Computed values

| Compound | Space group | Theory | Calculated VBM–CBM gap [eV] |
|---|---|---|---|
| SbB7P6As2 | P3m1, No. 156 | vdW-DF2 | 0.00 |